{"compound": "V on Si's site with added H near the interface of nitrided SiO2 on the polar faces of 4H-SiC", "system": "interface 1 of nitrided SiO2 on Si-face 4H-SiC (0001), 3.1 Å into the 4H-SiC", "method": "HISS", "remark": "one site in one model; not checked against measurements", "Fermi level above the 4H-SiC VBM at which charge states +2 and +1 have equal formation energy [eV]": 0.60, "Fermi level above the 4H-SiC VBM at which charge states +1 and 0 have equal formation energy [eV]": 1.30, "Fermi level above the 4H-SiC VBM at which charge states 0 and -1 have equal formation energy [eV]": 2.91, "Fermi level above the 4H-SiC VBM at which charge states -1 and -2 have equal formation energy [eV]": 2.46}